{"compound": "CaO9Sn4", "space_group": "C2", "method": "MACE-MPA-0 (machine-learned potential)", "bulk modulus K [GPa]": 82}
{"compound": "LuTaO4", "space_group": "P21/c", "system": "Nb substituting for Ta, 1 in 8", "method": "HSE06", "remark": "doubtful: the cell isn't fully relaxed", "calculated largest spacing between adjacent energy levels near the Fermi level [eV]": 5.212, "calculated occupied-unoccupied gap [eV]": 5.212}